DFT-HSE06 predicts that interstitial Cl in diamond cubic Si in Fd-3m (remark: shallow levels aren't counted) has a max. stable charge state of 1 e and a most negative thermodynamically stable charge state of 0 e.